Simulation summary

DFT-LDA predicts that ordered AlSe0.875S0.125 (P3m1, No. 156) has a volume of 24 Å3/atom.
DFT-LDA predicts that a sheet of PbSe has an ionization energy of 4.6 eV.
WC predicts that NbW2CrC4 (Pmm2, No. 25) has a volume of 10 Å3/atom.
HSE06@PBE gives a 2D form of Bi2Te2Se (keeping the Bi2Te2S lattice) a calculated smallest direct gap of 1.827 eV.